(10-10) BaPdAg2In4 surface [No. 166], d_slab = 6.7 Å
functional: r2SCAN
density of states within about 0.2 eV of the Fermi energy: 0.389 states/eV per atom

Au4Cu4Ge [No. 139], Ga-for-Au substitution (Ga_Au), 1 out of 12
functional: PBEsol
density of states within about 0.4 eV of the Fermi energy: 0.323 states/eV per atom

(110) TiVMoCo surface [No. 99], d_slab = 8.5 Å
functional: HSE06
density of states within about 0.2 eV of the Fermi energy: 0.591 states/eV per atom

Ag5Cu4 [No. 146], Au-for-Ag substitution (Au_Ag) (site 1 of 3), x_Au = 20%
functional: r2SCAN
density of states within about 0.4 eV of the Fermi energy: 0.272 states/eV per atom

(111) vacancy-ordered double perovskite rubidium hexachlorozirconate surface [No. 225], d_slab = 17.5 Å
functional: sX-LDA
remark: doubtful: it includes the strain energy of another functional's geometry
specific surface energy: 0.08 J/m^2

Ti2TaAl3 [No. 65]
functional: HSE06
density of states within about 0.2 eV of the Fermi energy: 0.483 states/eV per atom

(11-20) SrPtO3 surface [No. 148], d_slab = 8.3 Å
functional: PBEsol
EA: 3.82 eV

SrPdSi3 [No. 107]
functional: PBEsol
B_0: 97 GPa

Zr3V2C5 [No. 12], neutral antisite Zr on the vanadium sublattice (Zr_V), 30-atom host supercell, chemical potentials taken from the elemental phases
functional: PBEsol
E_form: -0.94 eV

LuInI6 [No. 5], atomically thin sheet, thickness of 2 layers
functional: PBEsol+D3
E_vac − E_VBM: 6.15 eV

(110) ScMnRh2 surface [No. 225], d_slab = 6.5 Å
functional: r2SCAN
magnetic moment: 1.18 Bohr magnetons per atom

Co6GaAl5 [Cmmm], (010) surface, 6.0 Å film
functional: HSE06
work function: 4.69 eV